Crystal  Symmetry  Functional  Volume [Å³ per atom]
BaCoS₂O₈  #12  r2SCAN  13.9